{"formula": "As2Au3CsKRb", "sg": "#166", "case": "2/2 superlattice", "xc": "DFT-r2SCAN", "V/N [Å³ per atom]": 30}
{"formula": "Al4GaGeMn2", "sg": "#187", "case": "1/1 superlattice", "xc": "DFT (LDA)", "electronic density of states near the Fermi level (within about 0.4 eV) [states/eV per atom]": 0.752, "spin polarization around the Fermi energy [%]": -9.18, "maximum spin magnetic moment on a single atom [μB]": 0.260}
{"formula": "IrPb2", "sg": "#225", "xc": "DFT-r2SCAN", "electronic density of states near the Fermi level (within about 0.4 eV) [states/eV per atom]": 0.420}
{"formula": "SiTiZr", "sg": "#129", "case": "1/1 superlattice", "xc": "PET-MAD-S 1.6 (machine-learned potential)", "formation enthalpy [eV atom⁻¹]": -0.5}
{"formula": "AlCa2La2Zn2", "sg": "#166", "case": "2/2 superlattice", "xc": "DFT-HSE06", "V/N [Å³ per atom]": 30}
{"formula": "Na2SrSeS", "sg": "P-3m1", "case": "2 + 2 superlattice", "xc": "DFT-HSE06", "reciprocal of the direction-averaged inverse hole effective mass [mₑ]": 0.758}
{"formula": "CNi2", "sg": "#194", "xc": "DFT-HSE06", "remark": "doubtful: it includes the strain energy of another functional's geometry", "formation enthalpy [eV atom⁻¹]": 0.3}
{"formula": "zinc blende ZnS", "observed": "band gap = 3.6 eV (sphalerite, at Γ)", "xc": "DFT-HSE06", "calculated band-gap energy [eV]": 3.3}
{"formula": "Sr2La2CoRh", "sg": "Amm2", "case": "1 + 1 superlattice", "xc": "DFT-r2SCAN", "average distance from Rh to its 2 nearest neighbors [Å]": 2.831}
{"formula": "CrMnS4", "sg": "#164", "case": "2/2 superlattice", "xc": "rev-vdW-DF2", "V/N [Å³ per atom]": 16}
{"formula": "CeZrS4", "sg": "P4/mmm", "case": "1 + 1 superlattice", "xc": "DFT-HSE06", "calculated band-gap energy [eV]": 0.8}
{"formula": "trinickel carbide", "sg": "#182", "xc": "DFT-r2SCAN", "electronic density of states near the Fermi level (within about 0.4 eV) [states/eV per atom]": 0.654}